DFT results

Calculations on zirconium at the hafnium position adjacent to carbon at the oxygen position in monoclinic hafnia [P2_1/c, #14] (charge +1, spin 1/2, on the O site with 3 Hf at a mean 2.08 Å, about C1 symmetry, nucleus: Hf with 7 O at 2.04 to 2.24 Å, 3.14 Å from the atom with the most spin) with PBEsol on HSE06 geometries yield a net spin on the atom (in its Voronoi cell) of 0.012 electrons.
With GGA-PBEsol, we obtain for an ordered alloy with carbon at a site fraction x = 1/8 on the nitrogen sublattice of titanium nitride [Fm-3m, #225] (neutral Ti8N7C cell of symmetry Fm-3m, in tension along [100], other stresses relaxed) (remark: not checked against measurements; earlier instabilities weren't tested; the pure host has one before its peak) an ideal tensile strength (first peak of the true stress) of 33.2 GPa and an engineering tensile strain at the peak stress of 15 %.